N12 gives a sheet of PbCdBr2I2 in C2/m (3 layers) an ionization energy of 6.2 eV.
PBEsol gives a neutral magnesium vacancy (V_Mg) in tetragonal Mg2BiO4 in I41/amd, tetragonal (supercell of 28 atoms) a density of states within about 0.4 eV of the Fermi level of 0.190 states/eV per atom.
r2SCAN gives a neutral Sc vacancy in ScMn2Al5 in I4/mmm (32-atom cell) a density of states within about 0.4 eV of the Fermi level of 0.441 states/eV per atom, a spin polarisation near the Fermi level of -21.16 %, a net spin moment of the cell of 24.53 μB and a largest spin moment on one atom of 3.324 μB.
r2SCAN gives a neutral gallium vacancy (V_Ga) (site 4 of 7) in triclinic Ga7NP2As4 in P1, triclinic (28-atom supercell, elemental reference states) a defect formation energy of 3.7 eV.
r2SCAN gives a (1 0 0) slab of orthorhombic CaPtPdGa5 in Imm2, orthorhombic (film 9.8 angstroms in thickness) a surface energy of 1.0 J/m2.
PBEsol predicts that Sc3Sn5 in P-62m has a volume of 23 Å³/atom.
HSE06 gives the neutral oxygen interstitial (O_i) in monoclinic Hf3Cu2Zn9 in C2/m, monoclinic (28-atom supercell, elemental reference states) (remark: doubtful: it includes the strain energy of another functional's geometry) a defect formation energy of -2.9 eV.
PBEsol predicts that a (0 0 1) slab of monoclinic NiV2O6 in C2/c, monoclinic (film 5.3 angstroms in thickness) has a net moment of 0.2 μB/atom.